Simulation summary

compound & symmetry & case & functional & remark & result \\
\hline
hafnon (HfSiO4) & - & Si–Ti complex (Si_Hf–Ti_Hf), charge +1, spin 1/2, about C1 symmetry, nucleus: Ti with 7 O at 1.88 to 2.17 Å, part of the defect, 5.41 Å from the atom with the most spin & r2SCAN on HSE06 geometries & transition-metal guests' couplings missed their lab check; in a test radical the isotropic part was over 25% off the all-electron value & isotropic part of the ⁴⁷Ti hyperfine tensor 0.05 MHz; axial component of the ⁴⁷Ti hyperfine tensor, (A∥ − a_iso)/2 -0.03 MHz \\
monoclinic HfO2 & P21/c & Sn–Ti complex (Sn_Hf–Ti_Hf), charge -1, spin 1/2, about C1 symmetry, nucleus: Ti with 7 O at 2.02 to 2.28 Å, part of the defect and with the most spin & HSE06 & transition-metal guests' couplings missed their lab check; much of the isotropic part may be the PAW potential's error; the orbital term is left out, and may be large & isotropic part of the ⁴⁷Ti hyperfine tensor 43.2 MHz \\
rutile (TiO2) & - & F–F complex (F_O–F_O), charge +1, spin 1/2, about C1 symmetry, nucleus: Ti with 6 O at 2.01 to 2.04 Å, with the most spin & DD-PBE0 on HSE06 geometries & hardly checked against measurements for such a metal; this charge is never the stable one; much of the isotropic part may be the PAW potential's error; the orbital term is left out, and may be large & isotropic part of the ⁴⁷Ti hyperfine tensor 21.8 MHz \\
4H-SiC & P63mc & S–Ti complex (S_C–Ti_Si), 4H polytype, charge 0, spin 1, on the quasi-cubic site of C and the quasi-cubic site of Si, about C3v symmetry, nucleus: Ti with 4 C at 2.05 to 2.50 Å and 1 S at 2.31 Å, part of the defect and with the most spin & PBEsol on HSE06 geometries & transition-metal guests' couplings missed their lab check; much of the isotropic part may be the PAW potential's error; the orbital term is left out, and may be large & isotropic part of the ⁴⁷Ti hyperfine tensor 16.9 MHz \\
tetragonal SrTiO3 & - & substitutional Ag impurity at the Ti site (Ag_Ti), charge -2, spin 1/2, about Ci symmetry, nucleus: Ti with 6 O at 1.80 to 2.02 Å, 3.89 Å from the atom with the most spin, mean of 2 alike & PBEsol on HSE06 geometries & hardly checked against measurements for such a metal; some of the distortion may be the host's own & isotropic part of the ⁴⁷Ti hyperfine tensor -3.49 MHz; axial component of the ⁴⁷Ti hyperfine tensor, (A∥ − a_iso)/2 -1.09 MHz \\